Computed values

The point defect C_i in monoclinic hafnium oxide in P2_1/c was studied in r2SCAN with HSE06 band edges (remark: a lower state may be missing; the host's gap may be too narrow), where its (2-/0) CTL above the VBM equals 3.56 eV and its (2-/0) CTL below the CBM equals 2.12 eV.
The point defect v_Zn in zinc-blende ZnSe in F-43m (spin state with total moment 1 μB for defect charge +1 and 0 μB for defect charge 0) was studied in DD-r2SCAN (remark: the same atoms are lower as another defect), where its (0/+) CTL above the VBM equals 0.22 eV and its donor ionization energy (0/+) equals 2.59 eV.
Hf on Ga's site next to a vacancy of Ga in β-Ga2O3 in C2/m (on the Ga site with 4 O neighbours at a mean 1.84 Å and the Ga site with 4 O neighbours at a mean 1.84 Å, net spin 1 μB at charge -1 and 0 μB at charge -2, in a metastable form at charge -1) was studied in HISS (remark: it has rearranged away from the named sites; one charge is never the lowest (negative U); this method missed its lab check), where its (2-/-) CTL above the VBM equals 2.12 eV and its (2-/-) CTL below the CBM equals 3.27 eV.
Within HISS, the (Mg_Si–P_Si) defect complex in α-quartz silica (spin magnetic moments of 0 and 1 μB in charge states +1 and 0, respectively, metastable in charge state 0) (remark: it has rearranged away from the named sites; this method missed its lab check) is found to have a (0/+) CTL above the VBM of 1.90 eV and a donor ionization energy (0/+) of 7.07 eV.
Within HSE06, the point defect Na_Al in tetragonal ordered In0.5Al0.5P in P-4m2 is found to have an acceptor ionization energy (-/0) of 0.29 eV, a (-/0) CTL below the CBM of 1.98 eV, a (2-/-) CTL above the VBM of 0.67 eV and a (2-/-) CTL below the CBM of 1.60 eV.
The (N_O–v_Zn) defect complex in monoclinic IGZO in P2/m (cations ordered, before electron capture at the O site with 3 In + 1 Zn (2.12 Å mean bond length), after it at the O site with 2 Ga + 2 Zn (1.99 Å mean bond length), net moment 0 μB at charge +3 and 1 μB at charge +2) was studied in r²SCAN (remark: it has rearranged away from the named sites; the same atoms are lower as another defect; this method missed its lab check), where its (2+/3+) CTL above the VBM equals 0.66 eV and its (2+/3+) CTL below the CBM equals 1.13 eV.
Within HSE06, the point defect Cr_Al in tetragonal ordered AlSb0.5As0.5 in P-4m2 (alloy with an ordered atomic arrangement) (remark: spin-orbit coupling matters here, and is left out; less sure for a partly filled d or f shell; this method missed its lab check) is found to have an acceptor ionization energy (-/0) of 0.79 eV and a (-/0) CTL below the CBM of 0.55 eV.
The (Mg_Si–C_i) defect complex in 4H-silicon carbide (Si(k) site, total magnetization 0 μ_B (q = 0) and 1 μ_B (q = -1)) was studied in HISS (remark: this method missed its lab check), where its acceptor ionization energy (-/0) equals 2.13 eV and its (-/0) CTL below the CBM equals 1.55 eV.